Formula & Space group & Case & Functional & Remark & Result \\
\hline
trigonal Ti2Sn3S8Se2 & P3m1, no. 156 & neutral tin on the titanium site (Sn_Ti) (site 2 of 2), calculated in a cell of 45 atoms & r2SCAN+D3(BJ) & - & net μ_spin per cell 0.000 μB; largest single-site spin moment (m_max) 0.000 μB \\
monoclinic ordered Ga0.5Al0.5As & Pm, no. 6 & neutral arsenic self-interstitial (As_i), calculated in a cell of 48 atoms & M05 & - & net μ_spin per cell 1 μB; largest single-site spin moment (m_max) 0.178 μB \\
monoclinic Ga3Al3P4As2 & Cm, no. 8 & neutral gallium on the arsenic site (Ga_As) (site 2 of 2), calculated in a cell of 36 atoms & r²SCAN & doubtful: the moment doesn't fit the electron count, so bands are partly filled on this k-mesh & net μ_spin per cell 1.037 μB; largest single-site spin moment (m_max) 0.171 μB \\
tetragonal Sc2VIr5B2 & P4/mbm, no. 127 & manganese dopant on an iridium site (Mn_Ir) (4-fold site), 1 of 20 replaced & r²SCAN & doubtful & net μ_spin per cell 5.656 μB \\
zinc blende MgSe & - & germanium dopant on a selenium site (Ge_Se), 1 of 27 replaced & PBEsol+SOC & - & net μ_spin per cell 1.991 μB; largest single-site spin moment (m_max) 0.564 μB; max. abs. orbital moment on a single atom 0.053 μB \\
CuB2SnO6 & P-1 & neutral Cu-on-B antisite, 30-atom cell & r²SCAN & - & net μ_spin per cell 3 μB; largest single-site spin moment (m_max) 0.746 μB \\
SnS2 & I41/amd & Ge substituting for S, 1 in 16 & r2SCAN+rVV10 & doubtful: the moment doesn't fit the electron count, so bands are partly filled on this k-mesh & net μ_spin per cell 0.667 μB; largest single-site spin moment (m_max) 0.216 μB \\
orthorhombic Ga2TaSbO8 & Cmmm, no. 65 & neutral gallium vacancy defect (Vac_Ga), calculated in a cell of 24 atoms & MGGAC & - & net μ_spin per cell 3 μB; largest single-site spin moment (m_max) 0.732 μB \\
Ba2LaRuO6 & P-1 & Cs substituting for Ba, 1 in 6 & r2SCAN+D3(BJ)-ATM & not the ground state & net μ_spin per cell 8 μB; largest single-site spin moment (m_max) 1.670 μB \\
CaFAt & - & sodium dopant on a calcium site (Na_Ca) in a sheet, 1 of 8 replaced & GAM & doubtful: the moment doesn't fit the electron count, so bands are partly filled on this k-mesh & net μ_spin per cell 0.573 μB; largest single-site spin moment (m_max) 0.096 μB \\
triclinic K2Cu3Ge5O14 & P-1, no. 2 & neutral oxygen vacancy defect (Vac_O) (site 1 of 7), calculated in a cell of 48 atoms & r²SCAN & doubtful & net μ_spin per cell 6 μB \\
double perovskite Ba2MoNiO6 & - & neutral nickel on the molybdenum site (Ni_Mo), calculated in a cell of 40 atoms & r²SCAN & not the ground state; doubtful: the moment doesn't fit the electron count, so bands are partly filled on this k-mesh & net μ_spin per cell 9.376 μB; largest single-site spin moment (m_max) 1.720 μB \\
orthorhombic NaTaO3 & Cmcm, no. 63 & neutral oxygen vacancy defect (Vac_O) (site 3 of 3), calculated in a cell of 40 atoms & WC & doubtful: the moment doesn't fit the electron count, so bands are partly filled on this k-mesh & net μ_spin per cell 1.291 μB; largest single-site spin moment (m_max) 0.295 μB \\
scheelite-type BaWO4 & I41/a & Ga substituting for W, 1 in 4 & TASK & - & net μ_spin per cell 3 μB; largest single-site spin moment (m_max) 0.670 μB \\
tetragonal AgHg2AlTe4 & I-42m, no. 121 & gold dopant on a mercury site (Au_Hg), 1 of 8 replaced & LDA & doubtful & net μ_spin per cell 0.019 μB; largest single-site spin moment (m_max) 0.003 μB \\
Sn2S3Se & - & Bi substituting for Se in a sheet, 1 in 6 & r²SCAN & - & net μ_spin per cell 1 μB; largest single-site spin moment (m_max) 0.304 μB \\